First-principles data

crystal  space group  theory  unit-cell edge length a [Å]  unit-cell parameter b [Å]  cell parameter along the c axis [Å]  ρ [g/cm^3]  average distance from each atom to its closest neighbor [Å]  mean separation ⟨d⟩ between tin and its 4 closest neighbors [Å]
monoclinic MgAg₂SnSe₄  C2  r²SCAN  8.630  11.75  6.102  5.119  2.583  2.556